DFT results

tetragonal Th$_{2}$Tl intermetallic (space group I4/mcm) was studied in DFT-r2SCAN, where its interband ε2 (0.5 eV) equals 108, its interband ε2 (0.75 eV) equals 66, its interband ε2 (1 eV) equals 50, its interband ε2 (1.25 eV) equals 40, its interband ε2 (1.5 eV) equals 33 and its interband ε2 (2 eV) equals 27.
Within DFT-r2SCAN, tetragonal calcium palladium nitride Ca$_{4}$Pd$_{2}$N (space group I4/mmm) is found to have a states at the Fermi level of 0.48 per eV per atom.
tetragonal calcium cobalt arsenide CaCoAs (space group P4/nmm) was studied in DFT-r2SCAN, where its electrons per atom (filled shells, Co 3d) equals 7.9, its band centre from the valence band top (filled shells, Co 3d) equals -2.04 eV, its electrons per atom (filled shells, As 4s) equals 1.7, its band centre from the valence band top (filled shells, As 4s) equals -11.50 eV, its electrons per atom (filled shells, As 4p) equals 4.5 and its band centre from the valence band top (filled shells, As 4p) equals -3.55 eV.
Within DFT-r2SCAN, Ca6Al7 (space group R-3m) is found to have a mean Bader basin volume (Ca) of 19.0 Å³ and a mean Bader basin volume (Al) of 29.1 Å³.
Within DFT-r2SCAN, monoclinic Pd$_{8}$Ge$_{2}$Si (space group C2/m) is found to have a colour CIELAB (L*) of 79, a colour CIELAB (a*) of 1, a colour CIELAB (b*) of 5 and a colour CIELAB (C*) of 5.
tetragonal Ca$_{2}$InO$_{3}$F (space group P4/nmm) was studied in DFT-r2SCAN, where its field gradient Vzz (In) equals 10.4 ×10²¹ V/m², its field gradient's asymmetry (In) equals 0.00, its quadrupole coupling size (In) equals 194 MHz, its highest NQR line (In) equals 32.4 MHz, its field gradient Vzz (F) equals 1.09 ×10²¹ V/m² and its field gradient's asymmetry (F) equals 0.00.
tetragonal UOCl$_{4}$ (space group I4/m) was studied in r2SCAN+rVV10, where its mean Bader charge (U) equals 2.75 e, its mean Bader charge (O) equals -1.00 e and its mean Bader charge (Cl) equals -0.44 e.
RbUO3Br (space group P21/m) was studied in DFT-r2SCAN, where its electron mass (along b) equals 7.5 m_e.
orthorhombic Pd$_{5}$PtAl$_{2}$ intermetallic (space group Pbam) was studied in DFT-r2SCAN, where its states at the Fermi level per eV per atom of its element (Pd 4d) equals 0.76, its states at the Fermi level per eV per atom of its element (Pt 5d) equals 0.91 and its states at the Fermi level per eV per atom of its element (Al 3p) equals 0.13.
Within DFT-r2SCAN, tetragonal Co$_{2}$Ge (dicobalt germanide) (space group P4/nmm) is found to have an absorption of a small sphere in water (400 to 700 nm) of 18 μm²/μm³ and an absorption of a small sphere in water (700 to 1350 nm) of 4.7 μm²/μm³.
Cm2AsSe (space group R-3m) was studied in r2SCAN+rVV10, where its net moment equals 0.00 μB per formula unit.
Within DFT-r2SCAN, orthorhombic yttrium hafnium copper silicide YHf$_{2}$Cu$_{4}$Si$_{4}$ (space group Immm) is found to have a states at the Fermi level per eV per atom of its element (Y 4d) of 0.69, a states at the Fermi level per eV per atom of its element (Hf 5d) of 0.92, a states at the Fermi level per eV per atom of its element (Cu 3d) of 0.097 and a states at the Fermi level per eV per atom of its element (Si 3p) of 0.16.
NbTeSe4 (space group C2/c) was studied in r2SCAN+rVV10, where its volume equals 25.2 Å³/atom.
monoclinic C$_{4}$H$_{8}$ErNO$_{8}$ (space group P2$_{1}$) was studied in r2SCAN+rVV10, where its energy of formation equals -1.24 eV/atom.
Within DFT-r2SCAN, Y(SeO3)F (space group P21/m) is found to have an electron mass (at 27° from the normal to the bc plane) of 1.4 m_e, an electron mass (along b) of 1.4 m_e and an electron mass (at 27° from c) of 4.5 m_e.
Within DFT-r2SCAN, orthorhombic cesium potassium neptunium oxide CsK$_{2}$NpO$_{5}$ (space group Immm) is found to have an electrons per atom (filled shells, Cs 5p) of 5.9, a band centre from the valence band top (filled shells, Cs 5p) of -7.16 eV, an electrons per atom (filled shells, K 3p) of 6.0, a band centre from the valence band top (filled shells, K 3p) of -12.25 eV, an electrons per atom (filled shells, Np 6d) of 1.8 and a band centre from the valence band top (filled shells, Np 6d) of -3.08 eV.